Simulation summary

Task: estimate the r2SCAN meta-GGA result for Zr2Ni2Ga (Immm).
Answer: interband imaginary permittivity ε″ at 3 eV 13 and interband imaginary permittivity ε″ at 5 eV 8.8